Computed values

With r2SCAN, we obtain for KTl2ZnF5 (Immm) a hole mass (along c) of 1.3 m_e, a hole mass (along b) of 2.2 m_e and a hole mass (along a) of 3.5 m_e. Calculations on Ni2PdTiO6 (R3) with r2SCAN+U yield a hole mass (in the ab plane) of 4.4 m_e and a hole mass (along c) of 12 m_e.